We ran DFT-LDA on a sheet of molybdenum ditelluride (MoTe2) (strained -1% along both in-plane axes) and found that its lowest zone-center optical phonon frequency (negative if imaginary) is 119.8 1/cm.